CuTiPSe5 (P-1), arsenic-on-selenium substitution, 2i site at (0.09, 0.08, 0.29), under the growth conditions most favorable for the defect
functional: r2SCAN+rVV10 with HSE06 band edges
remark: further charges may be stable
defect formation energy E^f for a mid-gap Fermi level: 0.67 eV

ZrO2 (Pca21), interstitial fluorine atom
functional: r2SCAN with HSE06 band edges
ZPL of the conduction-band-to-defect transition (initial charge state 0): 4.14 eV
Franck–Condon shift for electron capture at charge 0: 1.59 eV
luminescence band maximum for radiative capture of an electron by the defect with charge 0: 2.55 eV
emission FWHM at 300 K for electron capture in charge state 0: 0.80 eV

2H-MoS2 (P63/mmc), N on S's site next to Se on S's site
functional: r2SCAN
remark: N_S–Se_S(-1) has its parts in two layers
(-1/0) acceptor level above the valence band: 0.12 eV

LaRhSn2 (Cmcm), dilute Zr dopant
functional: r2SCAN
remark: it replaces Sn
solution energy at the solubility limit: 0.31 eV
volume change: 2.1 Å³ per solute atom

NpOs2 (Fd-3m), (111) surface, ending in half a plane of Np over 3 Os
functional: r2SCAN
work function φ: 3.40 eV

La2Si2O7(110) slab (C2/m), 2 O termination above La, from the bulk band edges
functional: r2SCAN
ionization energy: 6.02 eV

Ba2VO(PO4)2(100) slab (C2/c), O termination above O and Ba, from the bulk band edges
functional: HSE06
ionization energy: 6.13 eV

BaZrO3 (I4/mcm), Ba_Zr + Zr_Ba antisite pair, charge: 0
functional: r2SCAN
energy cost of swapping two nearby atoms: 6.19 eV

Sn5W8O22 (P63/m), F on O's site, site 2a at 0 0 0.25, in the growth that favours it most
functional: r2SCAN with HSE06 band edges
remark: further charges may be stable
defect formation energy E^f for a mid-gap Fermi level: -0.19 eV

SrTm2S4 (Pnma), (001) surface, ending in S over S and Sr, from the bulk band edges
functional: HSE06
remark: 4f levels left out
ionization energy: 6.37 eV

η-Cu2In (P63/mmc), (11-23) surface, ending in Cu over CuIn
functional: r2SCAN
work function φ: 4.28 eV

Sr3Sc2O6 (I4/mmm), neutral oxygen vacancy, Wyckoff position 4e at (0, 0, 0.3), O-rich limit
functional: r2SCAN
E_f (unrelaxed): 6.54 eV
change in total magnetic moment: 0.0 Bohr magnetons

Cs2TcF6(0001) slab (P-3m1), Cs termination above 3 F
functional: r2SCAN
scalar surface stress ½ Tr f (positive if tensile): 0.0 N/m

CuCrZrS4 (Imma), (011) surface, ending in half a plane of Cr over Cu
functional: r2SCAN
scalar surface stress ½ Tr f (positive if tensile): -0.5 N/m

Sr2V0.375Ti0.625O4 (I4/mmm), random-alloy phase
functional: r2SCAN+U
enthalpy of mixing: -2.0 meV atom⁻¹
Ω (regular solution model): -0.059 eV per shared site
net spin magnetization: 0.00 μB per atom
density: 5.06 g/cm3
deviation from Vegard's law, (V − V_Vegard)/V_Vegard: 0.0 %

GaAl3N4(100) slab (Pmn21), GaAlN2 termination above Al2N2, from the bulk band edges
functional: r2SCAN
electron affinity: 2.09 eV

zircon-type ZrSiO4, complex of a fluorine-on-oxygen substitution and an interstitial hydrogen atom
functional: HSE06
remark: shallow levels aren't counted
maximum stable charge: 2 e
lowest stable charge state: -2 e

4H-SiC, complex of a gallium-on-silicon substitution and a titanium-on-silicon substitution
functional: HSE06
(-1/0) acceptor level above the valence band: 0.18 eV
(-1/0) acceptor level below the conduction band: 2.96 eV

AgZnGaTe3 (Cm), interstitial hydrogen atom
functional: r2SCAN+rVV10 with HSE06 band edges
(-1/+1) transition level above the valence band: 0.49 eV
(-1/+1) transition level below the conduction band: 0.48 eV

La2InGe2 (P4/mbm), (110) surface, ending in half a plane of In over La
functional: r2SCAN
surface energy γ: 0.87 J/m^2

In2AsP (I-42d), phosphorus-on-arsenic antisite defect, optimal growth conditions for forming the defect
functional: r2SCAN+rVV10 with HSE06 band edges
ΔEf(q = 0) with the Fermi energy at the VBM: 0.04 eV

SiTe (Cmc21)
functional: r2SCAN+rVV10
exfoliation energy per unit area: 19.1 meV/Å^2
energy per atom required to isolate a layer from the bulk: 74 meV atom⁻¹
monolayer ionization energy: 4.64 eV
E_vac − E_CBM (monolayer): 3.90 eV

Mg3Hg2Se5(1110) slab (I-4m2), Mg3Hg2Se5 termination above Mg3Hg2Se5
functional: r2SCAN+rVV10
surface relaxation Δz of the outer Mg atoms (relative to the slab center, outward positive): -0.47 Å
surface relaxation Δz of the outer Hg atoms (relative to the slab center, outward positive): -0.52 Å

Ba3Sc4O9(02-27) slab (R-3), Ba (out of Ba3Sc4O7) termination above O, Ba2Sc4O7 (out of Ba3Sc4O7) and O, from the bulk band edges
functional: HSE06
electron affinity: -0.72 eV